Calculated properties

Formula & Case & Functional & Mean distance between the dopant and its 2 nearest neighbours [Å] & Volumetric strain based on volume per atom [%] \\
\hline
double perovskite NbDyBa2O6 & Cl replacing O, dopant: Cl, 8.33% & PBEsol & 2.594 & 9.242 \\